Calculated properties

formula, space group, case, theory, remark, defect formation energy [eV]
ordered Sn₀.₄Ge₀.₃Si₀.₃, "Cm, No. 8", "neutral vacant tin site (Va_Sn) (next to 4 Ge), 30-atom supercell, referenced to the pure elements", PET-OMat-S+D3(BJ) (machine-learned potential), -, -0.26
RuTa₂Si₂, "C2/m, No. 12", "neutral vacant tantalum site (Va_Ta), 30-atom supercell, referenced to the pure elements", TPSS, doubtful: it includes the strain energy of another functional's geometry, 3.05